First-principles data

Q: What does DFT-PBEsol give for the RhAsP (001) surface in #14 (8.2 Å film)?
A: The WF is 4.97 eV.